At the PBEsol level, NbOsTe4 (Pmn21) (r2SCAN structure, axes a < b < c) (remark: without dispersion, so weakly bound layers or chains may lie too far apart) shows an average Fermi velocity of 2.76 ×10⁵ m/s.
According to r2SCAN, a Ga atom (bonded to 4 O; 3.67 Å from the defect) at an O vacancy (charge 0; the missing O was bonded to 2 In and 1 Ga; nearest metals In at 1.5 Å, Ga at 1.9 Å, Zn at 3.0 Å, In at 3.1 Å and Ga at 3.4 Å) in a-InGaZnO4 at a low density of 4.75 g/cm³ (remark: such values missed their lab check; a learned potential made the glass; includes a lasting rearrangement of the glass) has a C_Q (e²qQ/h) of ⁷¹Ga of -23.0 MHz and an asymmetry parameter of the nuclear quadrupole interaction of 0.12.
According to r2SCAN, a freestanding 0.48 nm (100) film of W (Im-3m, No. 229) (3 atomic layers, 300 K, current along [001], by projection on atomic spheres) (remark: magnetic here, unlike the bulk, perhaps spuriously; functionals differ widely on its moments) has a proportion of the total ballistic conductance G_bal in atomic plane 1, counting from the top of 41.8 % and a proportion of the total ballistic conductance G_bal in atomic plane 2, counting from the top of 16.4 %.
At the HSE06 ΔSCF on r²SCAN geometries level, the O atom (of those within 4 Å) whose 1s level changes most at an O vacancy holding two H (charge 0) in amorphous In-Ga-Zn oxide (In:Ga:Zn = 4:2:3) (remark: not checked against measurements; a learned potential made the glass) shows a mean O 1s core-level binding-energy shift over 5 sites (relative to the O mean in the defect-free film) of -0.45 eV, a lowest O 1s core-level shift among 5 sites, relative to the mean O 1s binding energy of the defect-free film of -0.74 eV, a highest O 1s core-level shift among 5 sites, relative to the mean O 1s binding energy of the defect-free film of 0.04 eV and an O 1s binding energy shift scatter (1σ, 5 sites) of 0.35 eV.
At the ωB97M-V//ωB97X-D3(BJ) level, gaseous MoO2MeCl (name: chloro(methyl)dioxomolybdenum) shows a C 2p contribution to the hole orbital after ionisation without geometry relaxation of 54 %, an O 2p contribution to the hole orbital after ionisation without geometry relaxation of 27 %, a Mo 4d contribution to the hole orbital after ionisation without geometry relaxation of 8 % and an rms radius of the hole orbital for vertical ionization of 1.7 Å.
At the HSE06 on r²SCAN geometries level, an H atom (of a hydroxyl; nearest O at 0.979 and 1.72 Å; its O has Zn at 1.96 Å (which has 4 O), Zn at 1.99 Å (5 O), In at 2.21 Å (4 O)) at interstitial H (charge -1; as a hydroxyl; nearest metals Zn at 2.4 Å, Zn at 2.6 Å, Zn at 2.6 Å, Ga at 2.7 Å and In at 2.7 Å) in amorphous In-Ga-Zn oxide (In:Ga:Zn = 1:1:4) (remark: such values missed their lab check, which had only other elements; a learned potential made the glass; the structure isn't a minimum in HSE06; it may ionize in a larger cell; metals trap two of the electrons, and in HSE06 such forms are almost never as stable as charge +1) shows a ²H quadrupole coupling C_Q (eQV_zz/h) of 0.241 MHz and an asymmetry parameter of the nuclear quadrupole interaction of 0.03.
According to ωB97M-V/SMD//B3LYP-D4, the fourth intermediate in the aqueous cleavage of the Ge-O bond of Ge(OH)F2-OGe(OH)3 (a cluster model of GeO2) by H2O2 (keeping its O-O bond) (3 further explicit waters, etchant at 1 mol/L, associative path; at this point: adduct) has a bond order (Wiberg) of the Ge–O linkage to the departing fragment of 0.34, an IAO partial charge of the central Ge of 1.77 e and an IAO charge on the leaving O of -0.79 e.
According to RPBE//rev-vdW-DF2, the reaction CH2NH2* → CHNH2* + H* on Ni(111) (remark: not checked against measurements) has a reaction energy for separately adsorbed reactants and products of 0.14 eV.
At the rev-vdW-DF2//r²SCAN+rVV10 level, the reaction [C2H3O2]* + Hf(NMe2)4 → NMe2* + [C2H3O2]Hf(NMe2)3 (Hf(NMe2)4 = tetrakis(dimethylamido)hafnium) at a full inhibitor layer of acetic acid (bound by AcOH + NH2* → C2H3O2* + NH3; 4.3 per nm²), less one molecule per cell, on amorphous Si3N4, surface groups: 4.3 NH2/nm² + 4.3 NH/nm² (1.16 nm² cell) (remark: not checked against measurements; from a constrained structure, not a true saddle; its edge-sharing tetrahedra may be unusually reactive; one patch of a glass that a learned potential made; the slab has a lower form) shows an apparent barrier (transition state vs. separated reactants) of 0.52 eV and an ETS − EIS, with the adsorbed state as initial state (IS) of 1.46 eV.
At the r²SCAN on r²SCAN+rVV10 geometries level, the reaction C=C + H2O → C(OH)-CH of one molecule with one C=C bond in a-C:H (36 at.% H, C96H54) (at one 1.34 Å bond picked as typical, with the attacked C bonded to 1 H and 2 C, and the double bond's other C to 1 H and 2 C at angles of 119° and 121° to the bond) (remark: the same calculation in r2SCAN+rVV10 missed its lab check on reaction energies; the glass is a bond-switching model) shows an E(product) − E(empty glass) − E(free molecule) of 0.55 eV.
According to r2SCAN, an H atom (of a hydroxyl; nearest O at 0.978 and 1.87 Å; its O has In at 2.12 Å (which has 6 O), In at 2.12 Å (5 O), In at 2.38 Å (6 O)) at interstitial H (charge +1; as a hydroxyl; nearest metals In at 2.3 Å, In at 2.6 Å, Zn at 2.6 Å, In at 2.6 Å and In at 2.8 Å) in amorphous In-Ga-Zn-O (In:Ga:Zn = 4:1:1) (remark: such values missed their lab check, which had only other elements; a learned potential made the glass) has a ²H quadrupole coupling C_Q (eQV_zz/h) of 0.255 MHz and an asymmetry parameter of the nuclear quadrupole interaction of 0.07.
At the RPBE on rescaled r²SCAN geometries level, an extra C atom in amorphous W2N (in one cell, at the highest saddle of the easiest endless path, with nearby atoms W 2.04, W 2.05, W 2.09, W 2.13, W 2.50 Å away, without zero-point energy) (remark: not checked against measurements; for H in metallic glasses such barriers are mostly above the measured ones; a learned potential made the glass) shows an activation energy of permeation (per atom, from diamond) of 1.87 eV and a diffusivity activation energy (Ea) of 3.21 eV.
According to PBE0-D3(BJ)//ωB97X-D3(BJ), Cl atom loss from gaseous ZrH2Cl to form ZrH2 (remark: not checked against measurements; a structure keeps a stray imaginary mode) has a BDE(0 K) of 5.25 eV.
At the PBEsol level, In on Ir's site next to a vacancy of Ir in fcc Ir (Fm-3m) (in the lowest form on its migration path) (remark: this method missed its lab check) shows a relaxation volume of -0.6 Å³.
According to HSE06, a regular Si-N bond near the interface of Si2N2O on Si(001) (2.2 Å into the amorphous Si2N2O from interface 1, total charge 0, reaction: Si-N + H2 → Si-H + H-N) (remark: one path at one site in one model; not checked against measurements) has an energy of the initial state with respect to the neutral site plus free H2 of 0.77 eV, an apparent activation energy relative to the separated neutral site and gas-phase H2 of 1.66 eV and a final-state energy on the reaction path, measured from the unreacted neutral site and isolated H2 of -0.12 eV.
According to scalar-relativistic r²SCAN, a pair of neutral Y and Cs atoms in vacuum (lowest electronic state found, spin-unrestricted) has a ⟨S²⟩(R = 2.4 Å) of 2.04, a ⟨S²⟩(R = 2.6 Å) of 2.05, a ⟨S²⟩(R = 2.8 Å) of 2.08, a ⟨S²⟩(R = 3 Å) of 2.12 and a ⟨S²⟩(R = 3.25 Å) of 2.16.
According to HSE06 on r²SCAN+rVV10 geometries, wurtzite AlN co-doped with Zn (16.7% of cation sites) and Hf (16.7% of cation sites) (stress-free, one quasi-random Al32Zn8Hf8N48 cell) (remark: this method missed its lab check) has a calculated band gap (counting any defect levels) of 3.20 eV.
According to r²SCAN+rVV10, NF3 adsorbed on fluorinated monoclinic HfO2(001), with 7.6 bridging F per nm² (coverage 0.95 per nm², intact) (remark: one of several forms of this termination; the surface is metastable, as it has a lower form; at best metastable, as a reacted form is lower in r2SCAN+rVV10) has a Bader charge on the adsorbate (net, positive for electron loss) of 0.02 e and a vacuum energy level shift on adsorption of -0.28 eV.
According to r²SCAN+rVV10, a ferroelectric Pca2_1 Hf0.5Zr0.5O2(001) film sandwiched between Ti-terminated TiN(111) electrodes under short-circuit conditions (8 cation planes thick, ordered alloy, rock-salt TiN strained to fit the film, abrupt single-domain model, polarization counted from cubic fluorite, with 1/6 O removed for each outermost cation at its top interface, polarized away from the top interface, at the interface that the polarization points away from) (remark: not checked against measurements; the film became distorted at an interface) has an interlayer spacing between the last cation layer of the film and the first electrode layer of 2.75 Å, an out-of-plane buckling of the electrode's atomic layer adjacent to the film of 0.16 Å, a Q_Bader/A of the electrode's nearer half of 5.10 e/nm², an average net Bader charge of the outermost O in the film of -1.42 e and a maximum protrusion of film oxygen beyond the film's outermost cations of 1.63 Å.
According to r2SCAN, an oxygen vacancy (V_O) in α-quartz SiO2 (charge 0, atom: O with 2 Si at 1.61 Å, 3.5 Å from the defect) (remark: the vacancy's electrons may be shared out unevenly) has a net Bader charge on O in the ground state of -1.61 e and a change in O Bader charge relative to the perfect crystal of 0.01 e.
At the r²SCAN+rVV10 level, an MFM capacitor at V = 0 (film: Pca21 Hf0.5Zr0.5O2 (111), both electrodes: Ru (0001)) (6 cation planes thick, ordered alloy, hcp Ru strained to fit the film, abrupt single-domain model, polarization counted from cubic fluorite, polarized from bottom to top, with one O vacancy just above cation plane 4 from the bottom (by its place in the cubic fluorite), on a site that is threefold in the bulk, one per 45 Å², neutral cell) (remark: not checked against measurements) shows a defect-to-bottom-electrode electron transfer (Bader, electrode atoms only) of 0.10 and an electron donation from the defect to the top electrode (TE) atoms by Bader partitioning of 0.19.
At the PBEsol on r²SCAN geometries level, the recoil ejection of F from the surface of Cl/Si(111) (initially one Cl atop each surface Si) with 5.2 × 10¹⁴ cm⁻² of the Cl replaced by F (kick along the outward normal to the F atom, which has 1 F-Si bond to the surface and lies 0.45 Å below the highest atom, 1.15 nm² cell at 0 K) (remark: the same calculation in r2SCAN missed its lab check on differences between elements' cohesive energies) shows an energy required to fully detach neutral F without re-optimisation of any atomic positions of 6.10 eV.
At the r²SCAN+rVV10 level, SiH3(NMe2) adsorbed on bare TiN(111), ending in Ti (coverage 1.08 per nm², intact) (remark: the slab's magnetism is unchecked; the slab's magnetism is probably much exaggerated; at best metastable, as a reacted form is lower in r2SCAN+rVV10) shows a shortest Si-Ti bond length between adsorbate and surface of 2.54 Å, a shortest N-Ti bond length between adsorbate and surface of 2.24 Å, a shortest H-Ti bond length between adsorbate and surface of 1.84 Å, a largest change in d(Si–H) from the free to the adsorbed molecule of 0.223 Å, a largest change in d(Si–N) from the free to the adsorbed molecule of 0.141 Å and a largest change in d(C–N) from the free to the adsorbed molecule of 0.024 Å.
At the B2GP-PLYP-D3(BJ)//ωB97X-D3(BJ) level, gaseous Hf(NH2)2(NMe2)2 (name: diamidobis(dimethylamido)hafnium) (remark: not checked against measurements) shows a vertical IE of 7.82 eV and an IP_ad of 7.05 eV.
At the ωB97M-V//ωB97X-D3(BJ) level, the gas-phase dissociation RuCpEt(CO)2⁻ → RuEt(CO)2⁻ + Cp (remark: not checked against measurements) shows an energy of dissociation at 0 K of 2.33 eV.
At the ωB97M-V/SMD//B3LYP-D4 level, aqueous SiH-Si at a corner of a ten-atom cage cut from silicon and capped with H, as on a (111) face (before any attack on the bond shown by the dash) shows a Wiberg bond index of the Si–Si bond to the leaving group of 0.99, an IAO partial charge of the central Si of 0.03 e, an IAO charge on the leaving Si of 0.24 e, a HOMO energy of -9.508 eV and an energy of the lowest unoccupied molecular orbital (which may be diffuse) of 0.382 eV.
At the PBE0-D3(BJ)//ωB97X-D3(BJ) level, electron ionization of gaseous GeCl2(OH)2 with neutral loss of GeCl2(OH) to leave OH⁺ and 2 free electrons (remark: not checked against measurements) shows a thermochemical onset at 0 K of 17.03 eV.
According to r²SCAN+rVV10, a 2-atom W cluster on Si0.5Ge0.5(100)-(2×1), with one H on each dimer atom (lowest form found, including any reaction with the surface) (remark: this method missed its lab check; it reacts with the surface, and a lower structure may well be missing) has a cluster binding energy per atom vs. separated adatoms on the surface (positive = bound) of 1.38 eV, a formation energy per atom relative to the bulk metal of 2.84 eV and a cohesive energy per atom of the adsorbed cluster, including its bonding to the surface, vs. free atoms (positive = bound) of 5.51 eV.
At the ωB97M-V//ωB97X-D3(BJ) level, the gas-phase dissociative electron attachment e⁻ + GaMe(NMe3) → Ga(NMe3) + CH3⁻ (remark: not checked against measurements) shows a thermochemical onset at 0 K of 2.63 eV.
At the LAK on r²SCAN geometries level, an In atom (bonded to 4 O at 2.01 to 2.12 Å) in amorphous In-Ga-Zn-O (In:Ga:Zn = 1:3:2) (defect-free, quenched sample 1) (remark: such values missed their lab check, which had only other elements; a learned potential made the glass) shows a ¹¹⁵In NMR quadrupolar coupling parameter C_Q of -274 MHz.
According to harmonic transition-state theory on RPBE//rev-vdW-DF2, H loss from SiHCl2* to give SiCl2* and H* on Si-terminated C49-TiSi2(021) (a axis shortest, b axis longest) has a base-10 logarithm of the forward reaction rate constant in s⁻¹ at 200 °C of 8.1, a base-10 logarithm of the forward reaction rate constant in s⁻¹ at 300 °C of 9.0, a base-10 logarithm of the forward reaction rate constant in s⁻¹ at 400 °C of 9.6 and a log10 of the reverse rate constant in s⁻¹ at 300 °C, per site at unit coverages of 6.4.
According to r²SCAN ΔSCF on r²SCAN+rVV10 geometries, a C atom (bonded to 3 H and Si; one of 6 alike) of intact adsorbed SiMe3(NHSiMe3) on clean monoclinic ZrO2(-111) slab (coverage 0.75 per nm²) (remark: its lab check passed, but had no case like this; at best metastable, as a reacted form is lower) has a C 1s core-electron binding energy (CEBE) from the adsorbate-free substrate's vacuum level on a scale anchored to one measured line of 289.60 eV.